Computed values

Within ωB97X-D3(BJ), gaseous AlH2(NMe2)⁺ (doublet, cation of: (dimethylamido)dihydridoaluminium) is found to have a zero-point energy of 2.573 eV.